DFT results

compound & symmetry & system & functional & calculated E$_g$ [eV] \\
\hline
InGa4As2Sb3 & R3m & +0.75% uniaxial strain along [0001] & PBEsol & 0.00 \\
monoclinic Ca$_4$Cu$_2$SbAsBi$_2$ & #8 & - & HSE06 & 0.00 \\
tetragonal FePd$_2$Cu & #123 & uniaxially strained by +1.5% along [001], zero transverse strain & PBEsol+DMFT & 0.00 \\
rhombohedral ordered Mg$_{0.6}$Zn$_{0.4}$Se & #166 & - & r2SCANh & 1.62 \\
rhombohedral rubidium hexachlorozirconate (Rb$_2$ZrCl$_6$) & #148 & - & HSE06 & 5.03 \\
CoNbO3 & R-3 & - & HSE06 & 1.65 \\
monoclinic Li$_2$YSbTe$_4$ & #10 & - & HSE06 & 1.29 \\
rhombohedral PbAs$_2$Te$_4$ & #166 & with the lattice vectors of GeAs$_2$Te$_4$ & HSE06 & 0.52 \\
tetragonal SrCa$_2$LaNi & #123 & -1.5% biaxial strain parallel to (100) & HSE06 & 0.00 \\
Ca2SSe & R3m & on the lattice of Sr2SSe & DD-PBE0 & 3.48 \\
tetragonal ScIrCoIn & #119 & - & PBEsol & 0.00 \\
InB3As2Sb2 & P-4m2 & - & PBEsol & 0.00 \\
monoclinic Ge$_3$P$_2$As & #12 & - & PBEsol & 0.00 \\
PtZn2 & P-3m1 & on the lattice of PtAu2 & PBEsol & 0.00 \\
monoclinic In$_6$AsP$_2$Sb$_3$ & #12 & - & PBEsol & 0.00 \\
orthorhombic LiFeF$_4$ & #65 & uniaxial [100] strain of -0.8% & HSE06 & 4.55 \\